ωB97X-D3(BJ) run on gaseous LaOCl⁺, doublet, cation of: chlorooxolanthanum finished: distance between La and O = 2.144 angstrom, distance between La and Cl = 2.487 angstrom, ∠Cl–La–O = 109 °
ωB97X-D3(BJ) run on gaseous La(OH), name: hydroxolanthanum finished: distance between La and O = 2.095 angstrom
PBE0-D3(BJ) run on gaseous La(OEt)3 finished: La-O bond length (central atom to ligand) = 2.143 angstrom, IAO partial charge of the central La atom = 1.24 e, QTAIM atomic charge q(La) at the central atom = 2.15 e
ωB97X-D3(BJ) run on gaseous LaOF⁻, doublet, anion of: fluorooxolanthanum (remark: the ion may have a lower form) finished: distance between La and O = 1.962 angstrom, distance between La and F = 2.248 angstrom, ∠F–La–O = 111 °
ωB97X-D3(BJ) run on gaseous LaO⁻, singlet, anion of: lanthanum monoxide (remark: the ion may have a lower form) finished: distance between La and O = 1.938 angstrom
ωB97X-D3(BJ) run on gaseous LaO⁺, singlet, cation of: lanthanum monoxide finished: distance between La and O = 1.856 angstrom
ωB97X-D3(BJ) run on gaseous La(OMe), name: methoxolanthanum finished: distance between La and O = 2.082 angstrom